Calculated properties

Calculations on interfacial diffusion of Cl at the Rh(111)/α-quartz SiO2(0001) coincidence interface with O termination (matched at 13:4 surface cells, rotated by 13.9°, SiO2 strained by -1.5% and -1.5%) with r²SCAN (remark: this method missed its lab check; an idealized interface; metastable, as the host can rebuild around the defect) yield an energy of the Cl interstitial or interstitialcy above the most stable state of Cl there of 0.89 eV.